Calculated properties

r2SCAN+rVV10 run on ZrO2(001) (monoclinic, clean surface), etch step *OH + *OH → *O + H2O(g) (H2O forming from OH and a neighbouring OH; once the site has reacted with 2 HCl), 1.07 nm² cell (remark: not checked against measurements; the initial surface may have a lower form; the surface is metastable, as it has a lower form) finished: reaction energy to separated products = 1.86 eV
HSE06 on r2SCAN geometries run on amorphous InZnO_x (In/Zn = 5/1), O atom (bonded to 3 In and 1 Zn; 3.12 Å from the defect) at interstitial H (charge -1; as a hydroxyl; nearest metals Zn at 2.5 Å, Zn at 2.6 Å, In at 2.7 Å, In at 2.7 Å and In at 2.8 Å) (remark: such values missed their lab check; a learned potential made the glass; it may ionize in a larger cell; metals trap two of the electrons, and in HSE06 such forms are almost never as stable as charge +1) finished: oxygen-17 quadrupolar coupling C_Q = 2.72 MHz
G0W0@ωB97X-D3(BJ)//ωB97X-D3(BJ) run on gaseous NbO(OMe)2, name: dimethoxooxoniobium (remark: not checked against measurements) finished: electron binding energy of occupied level 13, numbered downward from the highest with degenerate levels taken together = 26.5 eV, electron binding energy of occupied level 14, numbered downward from the highest with degenerate levels taken together = 30.5 eV
r2SCAN+rVV10 with HSE06 band edges run on BiSbTe3 in P2/m, N on Te's site, an ordered alloy, on the 2n site with 1 Sb + 2 Bi neighbours at a mean 3.04 Å (remark: this method missed its lab check) finished: highest stable charge state = 0.00 e, lowest thermodynamically stable charge state = -1 e
PBEsol run on adsorbed Mg6 cluster on an α-cristobalite SiO2(101) slab with areal densities of 2.4 nm⁻² for OSi(CH3)3 and 2.4 nm⁻² for OH, lowest form found, unreacted with the surface (remark: the same calculation in r2SCAN+rVV10 missed its lab check; may include a change of the surface itself; an atom lies within the surface; rests on an intact structure that is metastable against reacting with the surface) finished: energy per metal atom referenced to the bulk phase of the metal = 1.14 eV, E_b = (E_slab + n E_atom − E_cluster/slab)/n = 0.57 eV, fragmentation energy, N → 3 + 3 atoms, both fragments adsorbed = 1.24 eV
r2SCAN run on a-InGaZnO (In:Ga:Zn = 1:4:1), O atom (bonded to 1 In and 2 Ga at 1.87 to 2.15 Å), defect-free, quenched sample 5 (remark: such values missed their lab check; a learned potential made the glass) finished: oxygen-17 quadrupolar coupling C_Q = 3.24 MHz, EFG tensor asymmetry = 0.78
r2SCAN with HSE06 band edges run on Pb2ZrTiO6 in R3m, #160, Pt interstitial (Pt(i)) (remark: a lower state may be missing; a further charge may be stable; a charge may not be stable) finished: highest stable charge state = 5 e
rev-vdW-DF2 run on inward transport of fluorine atoms at the (111)-oriented iridium surface, the most weakly bound atom of an adsorbed layer of 5.2 F atoms/nm² (3 per cell), with the others left on the surface, from its most stable site on the surface to that 2.15 to 4.3 Å deep (remark: not checked against measurements; metastable, as a structure with another adatom moved lies lower; the saddle leads to a state with a displaced host atom; the saddle leads to a state with another adatom moved) finished: overall electronic energy barrier (w/o ZPVE) = 6.52 eV
ωB97M-V/C-PCM//B3LYP-D4 run on aqueous Si(OH)2F-GeH3 + HF reaction (Si–Ge cleavage, SiGe cluster model), 3 further explicit waters, etchant at 1 mol/L, associative path (remark: this method missed its lab check; the change with temperature is unreliable; ωB97M-V's barriers for Ge and SiGe are far above those from measured etch rates) finished: log10 of the Eyring rate constant per bond (s⁻¹) at 80 °C and 1 M etchant = 1.7
r2SCAN+rVV10 run on TiN(111) surface with a complete O layer in place of the next N layer and H on a third of the O atoms, gain peak (mostly the umbrella of CH3 bonded to Si) in the infrared difference spectrum (after less before, reacting groups only, field normal to the surface, 20 cm-1 line width) of the step O-H* + SiMe3(NMe2) → O-SiMe3* + HNMe2, 0.9 nm² cell (remark: not checked against measurements; an idealized termination; the product may have lower forms) finished: gain in integrated IR intensity per cell, taken as that of one line of matching height = 24 km/mol
LAK ΔSCF on r2SCAN geometries run on amorphous In-Ga-Zn oxide (In:Ga:Zn = 3:1:1), metal atom (of those within 4 Å) whose 1s level changes most at interstitial H (charge +1) (remark: not checked against measurements; a learned potential made the glass) finished: Ga 2p binding energy shift scatter (1σ, 4 sites where the selected atom is Ga) = 0.13 eV
rev-vdW-DF2 run on bare Ge(100), with buckled dimers (p(2×2)), band of the C-H stretch of CH3 bonded to N (the higher in wavenumber of 2 such; one mode per cell) at the reacting site after the step Hf(NEtMe)4 → Hf(NEtMe)3* + NEtMe*, 1.3 nm² cell (remark: the product may have lower forms) finished: vibrational frequency in the harmonic approximation = 2870 cm-1
HSE06 on r2SCAN geometries run on amorphous InZnO_x (In/Zn = 1/5), O atom (bonded to 1 In and 3 Zn at 1.98 to 2.28 Å), defect-free, quenched sample 6 (remark: such values missed their lab check; a learned potential made the glass; the sign means little, as η is near 1) finished: oxygen-17 quadrupolar coupling C_Q = 2.85 MHz
r2SCAN+rVV10 run on substrate-free 1L-InSe with one adsorbed Cr atom (remark: not checked against measurements) finished: binding energy of the free neutral atom to the sheet (positive if bound) = 1.40 eV
HSE06 on r2SCAN geometries run on amorphous InGaO_x (In/Ga = 1/1), O atom (bonded to 3 Ga; 2.49 Å from the defect) at interstitial H (charge -1; as H on metal; nearest metals In at 1.8 Å, In at 2.2 Å, In at 2.5 Å, Ga at 3.0 Å and Ga at 3.2 Å) (remark: such values missed their lab check; a learned potential made the glass; usually not the lowest form at this charge) finished: oxygen-17 quadrupolar coupling C_Q = 6.31 MHz
RPBE run on Zn_Cu substitutional defect at the Σ5(310)[001] STGB in fcc Cu, one Zn atom per 0.20 nm² of boundary, pulled along its normal at 0 K with the lateral lattice held, 40-site bicrystal 3.6 Å across at its narrowest with boundaries 12 Å apart, strain counted from the clean bicrystal's length, tension positive (remark: not fully relaxed) finished: σ_nn(ε = 16.5%) = 8.4 GPa, σ_nn(ε = 18%) = 8.3 GPa
transition-state theory with Eckart tunneling on ωB97M-V//ωB97X-D3(BJ) run on gas-phase abstraction Pt(CH3)2(cod) + Br → Pt(cyclo[CH2CH2CHCHCH2CHCHCH])(CH3)2 + HBr, cod: 1,5-cyclooctadiene (remark: not checked against measurements) finished: log10 of the per-collision reaction probability at 100 °C in the high-pressure limit = -3.8, log10 of the per-collision reaction probability at 200 °C in the high-pressure limit = -3.5, log10 of the per-collision reaction probability at 300 °C in the high-pressure limit = -3.3, log10 of the per-collision reaction probability at 400 °C in the high-pressure limit = -3.1
r2SCAN on HSE06 geometries run on zinc-blende GaP in F-43m, Hf on Ga's site, charge -1, spin 1, about C3v symmetry, nucleus: Ga with 4 P at 2.34 to 2.37 Å, 3.89 Å from the atom with the most spin, mean of 6 alike finished: atomic spin population (Voronoi partitioning) = 0.031 electrons
HSE06 on r2SCAN+rVV10 geometries run on NbOClBr monolayer adopting the NbOI2 structure, bridging Cl and Br alternating, metals dimerized across Cl, relaxed from a polar start (remark: not checked against measurements) finished: in-plane 2D polarization = 133 pC/m, Z_eff per metal atom over its polar displacement = 9.6 e
binary-encounter-Bethe (BEB) theory on Hartree-Fock orbitals with an ωB97M-V threshold run on gaseous SiCl3(OSiH3), name: trichloro(siloxy)silane (remark: not checked against measurements) finished: total ionisation cross section σ_ion for 12 eV electrons = 0.0664 Å², total ionisation cross section σ_ion for 15 eV electrons = 1.41 Å²
PBEsol on r2SCAN geometries run on Si0.5Ge0.5(100)-(2 × 1) with singly H-capped dimer atoms and 3.3 × 10¹⁴ cm⁻² of H replaced by Cl, recoil ejection of SiCl from the surface, kick along the outward normal to the group SiCl as a whole, which has 2 Si-Si and 1 Si-Ge bonds to the surface and whose Si lies 2.00 Å below the highest atom, 1.22 nm² cell at 0 K (remark: not checked against measurements) finished: frozen-fragment dissociation energy for loss of neutral SiCl = 6.23 eV
ωB97M-V/C-PCM//B3LYP-D4 run on Ti-O bond breaking by aqueous H2O2 in the Ti(OSiH3)2(OH)-OSiH3 cluster model of Ti silicate without splitting the etchant's O-O bond, 3 further explicit waters, etchant at 1 mol/L, a path on which the metal first binds the new group (remark: this method missed its lab check; the metal has fewer neighbors than in many solids, so may react far more easily than its film; the metal may hold too few waters; ωB97M-V's barriers on metals are below measured ones; forms with a further bridge, which can be much lower, were left out) finished: ΔG‡(25 °C, largest rise from reactants or any earlier minimum) = 47.6 kJ mol⁻¹, log10 of the Eyring rate constant per bond (s⁻¹) at 25 °C and 1 M etchant = 4.5
rev-vdW-DF2 run on Si2Cl6 adsorbed on Si-terminated tetragonal MoSi2(112) precovered with 4.8 Br per nm², 1.24 nm² cell (remark: this method missed its lab check on clean surfaces) finished: adsorption energy (negative values indicate binding) = -0.38 eV, change in E_ads with respect to the pristine surface (positive = less strongly bound) = 0.20 eV
ωB97M-V//ωB97X-D3(BJ) run on the gas-phase addition MoO2Cl2 + HCOOH → MoO(HCOO)(OH)Cl2 (remark: not checked against measurements) finished: enthalpy change of the reaction at 298 K = 0.4 kJ mol⁻¹, molar Gibbs energy change on reaction at 100 °C and a pressure of 1 bar = 66.1 kJ mol⁻¹, molar Gibbs energy change on reaction at 200 °C and a pressure of 1 bar = 83.5 kJ mol⁻¹, molar Gibbs energy change on reaction at 300 °C and a pressure of 1 bar = 100.6 kJ mol⁻¹, molar Gibbs energy change on reaction at 400 °C and a pressure of 1 bar = 117.4 kJ mol⁻¹